Simulation summary

crystal & space group & system & functional & cell volume per atom [Å³/atom] \\
\hline
Nb2CrFe3 & No. 194 & +1.2% axial strain in the [0001] direction & GGA-PBEsol & 12.7 \\
TiAg2Al4 & No. 166 & - & r²SCAN & 17.0 \\